Calculated properties

1. SiH3N(CH3)2 adsorbed on Si-terminated PtSi(011) (axes b < a < c) precovered with 5.1 F per nm², 1.58 nm² cell: RPBE//rev-vdW-DF2 (remark: the same calculation in rev-vdW-DF2 missed its lab check on clean surfaces) adsorption energy (negative if bound) 0.10 eV, change in adsorption energy from the clean surface (positive if weaker) 0.41 eV
2. Ni(CH2CHCH2)Cp adsorbed on Ni-terminated δ-Ni2Si(100) (axes b < a < c) precovered with 1.9 CH2CHCH2 per nm², in-plane cell area 1.05 nm²: optB88-vdW//rev-vdW-DF2 (remark: the same calculation in rev-vdW-DF2 missed its lab check on clean surfaces) formation energy (against Ni(CH2CHCH2)Cp(g)) -1.96 eV
3. bilayer of GaSe-type GaInS2 (S-Ga-In-S from the bottom) on GaSe-type GaInS2 (S-In-Ga-S from the bottom) in AbbA BaaB stacking, anion positions in capital letters, lowest atomic plane first: DFT-LDA (remark: not checked against measurements) valence band maximum relative to the vacuum above -6.438 eV, conduction band minimum relative to the vacuum above -4.788 eV
4. W(110)-(2×1)-O, 0.5 ML O in threefold hollow sites, recoil ejection of W from the surface, θ = 0° kick along the outward normal to W, anchored by 10 W-W and 1 W-O bonds, 1.20 Å below the highest atom, 1.13 nm² cell, 0 K: r2SCAN molecular dynamics (remark: this method missed its lab check on differences between elements' cohesive energies; the free atom's calculated spin isn't the real one's; it probably has to squeeze past another atom) threshold recoil energy 10.9 eV, ratio of the threshold recoil energy to the frozen-atom removal energy 1.10
5. intermediate of the gas-phase ligand exchange Ni(dmap)2 + AlH3 → NiH(dmap) + AlH2(dmap), singlet, with both the old and the new bonds, off the path; dmap: 1-dimethylamino-2-propoxide: ωB97X-D3(BJ) (remark: spin-contaminated) Ni-N distance (bond that the reaction breaks) 1.99 Å, Ni-N Mayer bond order (bond that the reaction breaks) 0.48, Al-H distance (bond that the reaction breaks) 1.74 Å, Al-H Mayer bond order (bond that the reaction breaks) 0.39, Ni-H distance (bond that the reaction forms) 1.53 Å, Ni-H Mayer bond order (bond that the reaction forms) 0.62
6. an O vacancy near the interface of HfO2 on GaAs(110), 0.0 Å into the GaAs from interface 1, the upper (110) face of GaAs against HfO2, total charge +1, reaction: H in the O vacancy → the vacancy + H on a nearby anion: HISS + transition-state theory with a kT/h prefactor (remark: one path at one site in one model; not checked against measurements) log10 of the zero-point-corrected forward rate per second (at 125 °C) -8.7, log10 of the zero-point-corrected forward rate per second (at 400 °C) 0.3, log10 of the zero-point-corrected reverse rate per second (at 125 °C) 5.4, log10 of the zero-point-corrected reverse rate per second (at 400 °C) 8.7
7. short-circuited TiN(111)/Hf0.5Zr0.5O2(001)/TiN(111) capacitor with a polar Pca2_1 film and Ti-terminated electrodes, 8 cation planes thick, ordered alloy, rock-salt TiN strained to fit the film, abrupt single-domain model, polarization counted from cubic fluorite, with 1/2 O added and 1/2 H added for each outermost cation at its top interface, polarized away from the top interface: spin-polarized r2SCAN+rVV10 on geometries relaxed without spin (remark: the same calculation in HSE06 missed its lab check; the film became distorted at an interface) electron barrier (interface that the polarization points away from) 0.76 eV, electron barrier (interface that the polarization points toward) 0.34 eV, hole barrier (interface that the polarization points away from) 3.82 eV, hole barrier (interface that the polarization points toward) 4.24 eV
8. amorphous indium hafnium oxide (In:Hf = 5:1 in atomic ratio) with interstitial hydrogen, mean over 8 sites with 3 In around the hydroxyl's O: hybrid DFT (HSE06) (remark: a learned potential made the glass; not checked against measurements) lowest single-hop barrier (charge +1, the proton moves to another O) 0.69 eV
9. uncovered MgO (100) crystal face, etch step *MgCl + HCl(g) → *MgCl-Cl + H (on 1 O) (HCl splitting its H-Cl bond; once the site has reacted with 1 HCl), simulation cell of 1.41 nm²: rev-vdW-DF2//r2SCAN+rVV10 (remark: not checked against measurements) adsorption energy before reaction (negative if bound) -0.68 eV
10. H-covered Si(110), reaction Si(SiH3)4(g) + H* → Si(SiH3)3* + SiH4(g) (exchange with a surface group; the two bonds swap partners) at a surface Si atom, 1.25 nm² cell: HSE06-D3(BJ)//r2SCAN+rVV10 (remark: not checked against measurements) adsorption energy before reaction (negative if bound) -0.53 eV, reaction energy (from the separated reactants to the separated products) -0.52 eV
11. bare monoclinic ZrO2(001), ordered monolayer of the thiol C10H5F17S (R-SH → RS* + H*, R = 1H,1H,2H,2H-perfluorodecyl, H* on a surface anion), 3.73 molecules per nm², 1 per cell: optB88-vdW on rev-vdW-DF2 geometries (remark: this kind of calculation missed its lab check; such changes were mostly too negative; the surface may rebuild to a lower form) change in work function on coating (the step in the vacuum level, with no band bending) 0.47 eV
12. B1 PbSe, point defect Si_i, chemical potentials referenced to the elemental phases: r2SCAN+rVV10 with HSE06 band edges (remark: a lower state may be missing; not checked against measurements) formation energy with Fermi level in mid gap 1.88 eV, most stable charge with Fermi level in mid gap 4 e
13. gaseous PtF, name: platinum monofluoride: G0W0@ωB97X-D3(BJ)//ωB97X-D3(BJ) (remark: not checked against measurements) binding energy of occupied level 1 (counted from the highest, with levels of like energy grouped) 9.8 eV, binding energy of occupied level 2 (counted from the highest, with levels of like energy grouped) 10.0 eV, binding energy of occupied level 3 (counted from the highest, with levels of like energy grouped) 10.1 eV, binding energy of occupied level 4 (counted from the highest, with levels of like energy grouped) 10.2 eV, binding energy of occupied level 5 (counted from the highest, with levels of like energy grouped) 10.6 eV, binding energy of occupied level 6 (counted from the highest, with levels of like energy grouped) 13.8 eV
14. gas–solid reaction 4 Ti(CH3)Cl3(g) + Al(CH3)3(g) → TiAl(s) + 3 TiCl4(g) + 7 CH3(g): rev-vdW-DF2 (remark: this method missed its lab check, putting depositions too far uphill) electronic reaction energy 11.71 eV, reaction free energy with each gas at 1 bar (200 °C) 8.19 eV, reaction free energy with each gas at 1 bar (300 °C) 7.57 eV, reaction free energy with each gas at 1 bar (400 °C) 6.96 eV
15. amorphous mixed oxide of indium, gallium and zinc in the atomic proportions 2:3:1, O atom (bonded to 3 Ga; 2.61 Å from the defect) at an O vacancy with one H 2.0 Å away (charge -1; as H on metal; the missing O was bonded to 1 In and 2 Ga; the metals nearest to the vacant site are In at 1.5 Å, Ga at 2.0 Å, Ga at 2.6 Å, Zn at 3.3 Å and Ga at 3.4 Å): HSE06 on r2SCAN geometries (remark: such values missed their lab check; a learned potential made the glass; it may ionize in a larger cell; metals trap two of the electrons, and in HSE06 such forms are almost never as stable as charge +1) quadrupole coupling C_Q of ¹⁷O 4.99 MHz
16. Ge, Sn_Ge–H_i complex, at the measured lattice, charge 0, spin 1/2, about C3v symmetry, nucleus: Ge with 1 H at 1.64 Å, 3 Ge at 2.45 Å and 1 Sn at 2.84 Å, 2.84 Å from the atom with the most spin: hybrid DFT (HSE06) (remark: this charge is never the stable one; sensitive to the k-mesh; rough, as it's sensitive to the k-mesh; the isotropic part lacks core polarization) isotropic ⁷³Ge hyperfine coupling a 11.3 MHz, axial ⁷³Ge hyperfine coupling b (A∥ = a + 2b) 1.30 MHz
17. α-cristobalite SiO2(101) at a hydroxyl coverage of 4.9 nm⁻² (one OH per silanol Si), reaction O-H* + Si(NMe2)4 → O-Si(NMe2)3* + HNMe2 (first ligand exchange), in-plane supercell area of 1.63 nm²: r2SCAN+rVV10 (remark: not checked against measurements) adsorption energy before reaction (negative if bound) -1.02 eV, reaction energy (from the separated reactants to the separated products) -1.33 eV, reaction energy (from the separated reactants to the separated products, at the best site found) -1.41 eV, reaction energy (from the separated reactants to the adsorbed products, before desorption) -1.64 eV, desorption energy of the gaseous product 0.31 eV
18. β-Si3N4(0001) terminated with 6.0 NH2 and 6.0 NH groups per nm², reaction N-AlEt2* + N2H4 → N-AlEt(NHNH2)* + C2H6 (co-reactant's ligand exchange; following N-H* + AlEt3 → N-AlEt2* + C2H6; the grafted Al is bonded to one N and two NH2 of the surface), in-plane supercell area of 1.50 nm²: r2SCAN+rVV10 (remark: charges from the smooth valence density) Bader charge of the reacting Al atom at the transition state 2.35 e, Bader charge of the reacting C atom at the transition state -0.38 e, Bader charge of the reacting N atom at the transition state -1.08 e, Bader charge of the reacting H atom at the transition state 0.50 e
19. an N vacancy near the interface of Si3N4 on GaN(1-100), 5.2 Å into the amorphous Si3N4 from interface 2, at a site bonded to 3 Si: hybrid DFT (HSE06) (remark: one site in one model; this method missed its lab check) isotropic Si-29 hyperfine coupling of the atom with the most spin (charge state 0) -1004.0 MHz
20. AlN (aluminum nitride), Si_Al–V_N complex, charge +1, Cs symmetry, atom: the defect's Si, with 3 N as neighbours: HSE06 at r2SCAN's lattice single-atom (Einstein) wavenumber (stiffest axis, with all other atoms held) 476 cm-1
21. amorphous mixed oxide of indium, gallium and zinc in the atomic proportions 1:4:1, In atom (bonded to 5 O; 3.10 Å from the defect) at interstitial H (charge -1; as H on metal; nearest metals Ga at 1.7 Å, Ga at 1.8 Å, Ga at 2.6 Å, Zn at 2.7 Å and In at 3.1 Å): DFT (r2SCAN) (remark: such values missed their lab check, which had only other elements; a learned potential made the glass; usually not the lowest form at this charge) quadrupole coupling C_Q of ¹¹⁵In 306 MHz, field-gradient asymmetry η 0.46
22. hydroxylated hexagonal La2O3(0001), with 10.0 OH per nm², C atom (bonded to 3 F and C; one of 2 alike) of intact adsorbed hexafluoroacetylacetone (enol), coverage 0.83 per nm²: HSE06 ΔSCF on r2SCAN+rVV10 geometries (remark: not checked against measurements; one of several forms of this termination; the surface is metastable, as it has a lower form; a bond of the surface opens; a little less sure, as it converged slowly) core-level C 1s binding-energy shift (relative to C bonded to 3 F and C in gaseous Hhfac, a mean over 2 such atoms) -3.23 eV
23. amorphous In-Ga-Zn oxide (In:Ga:Zn = 2:1:2), O atom (bonded to 2 In and 1 Zn; 2.97 Å from the defect) at interstitial H (charge +1; as a hydroxyl; nearest metals Zn at 2.5 Å, In at 2.6 Å, In at 2.7 Å, Zn at 2.9 Å and In at 3.1 Å): DFT (r2SCAN) (remark: such values missed their lab check; a learned potential made the glass) quadrupole coupling C_Q of ¹⁷O -5.95 MHz, field-gradient asymmetry η 0.50
24. beta-Ga2O3 (C2/m), point defect Be_Ga, tetrahedral Ga site, +1 charge state, free-carrier scattering neglected, directionally averaged: HSE06 (partly with r2SCAN force constants) + T-matrix and Boltzmann transport (remark: the same calculation in r2SCAN missed its lab check on dopants that give free carriers; the defect's scattering is probably a little low) lattice thermal conductivity at 300 K (1e17 defects/cm³) 16.2 W/(m K), lattice thermal conductivity at 300 K (1e18 defects/cm³) 16.2 W/(m K), lattice thermal conductivity at 300 K (1e19 defects/cm³) 15.7 W/(m K), lattice thermal conductivity at 300 K (1e20 defects/cm³) 12.8 W/(m K), lattice thermal conductivity at 300 K (1e21 defects/cm³) 6.76 W/(m K)